Simulation summary

baddeleyite-type hafnium dioxide, substitutional Sc impurity at the Hf site complexed with a substitutional N impurity at the O site (Sc_Hf–N_O), charge +1, spin 1/2, on the O site with 3 Hf at a mean 2.08 Å, about C1 symmetry, nucleus: O with 2 Hf at 2.02 to 2.10 Å and 1 Sc at 2.10 Å, 2.63 Å from the atom with the most spin by DD-PBE0 on HSE06 geometries → isotropic ¹⁷O hyperfine coupling a -4.82 MHz, axial ¹⁷O hyperfine coupling b (A∥ = a + 2b) -4.05 MHz, quadrupole coupling eQVzz/h of ¹⁷O 0.34 MHz, net spin on the atom (in its Voronoi cell) 0.025 electrons